The reaction O-AsCl2* + H2O → O-AsCl(OH)* + HCl (co-reactant's ligand exchange; following O-H* + AsCl3 → O-AsCl2* + HCl; the grafted As is bonded to one O of the surface) on (101)-oriented alpha-cristobalite SiO₂ with a silanol number of 4.9 OH/nm2 (all single silanols) (1.63 nm² cell) was studied in transition-state theory on HSE06-D3(BJ)//r2SCAN+rVV10 with a ωB97M-V cluster correction (remark: r2SCAN+rVV10 missed its lab check on barriers; a higher saddle may lie on the way), where its log10(r/s⁻¹) per free site from the gas at 1 Torr and 100 °C equals -2.0, its log10(r/s⁻¹) per free site from the gas at 1 Torr and 200 °C equals -1.2, its log10(r/s⁻¹) per free site from the gas at 1 Torr and 300 °C equals -0.7, its log10(r/s⁻¹) per free site from the gas at 1 Torr and 400 °C equals -0.3, its log_10 k(100 °C) for barrier crossing by the adsorbed reactant (k in s⁻¹) equals -0.8 and its log_10 k(200 °C) for barrier crossing by the adsorbed reactant (k in s⁻¹) equals 1.9. The etch step (*Si)2SiF2 + Br2(g) → (*Si)SiBrF2 + *SiBr (Br2 breaking the Si-Si back bond; once the site has reacted with 1 F2) on Si(100)-(2×1):F with one F per dimer atom (1.18 nm² cell) was studied in transition-state theory on HSE06-D3(BJ)//r2SCAN+rVV10 (remark: r2SCAN+rVV10 missed its lab check on barriers; a lower path may exist), where its log10(r/s⁻¹) for barrier crossing per vacant site from the gas at 1 Torr and 25 °C equals -8.5, its log10(r/s⁻¹) for barrier crossing per vacant site from the gas at 1 Torr and 250 °C equals -4.0, its log10(r/s⁻¹) for barrier crossing per vacant site from the gas at 1 Torr and 600 °C equals -1.5, its log10 of the forward rate constant (s⁻¹) at 25 °C, starting from the adsorbed reactant equals -2.2, its log10 of the forward rate constant (s⁻¹) at 250 °C, starting from the adsorbed reactant equals 3.9 and its log10 of the forward rate constant (s⁻¹) at 600 °C, starting from the adsorbed reactant equals 7.2.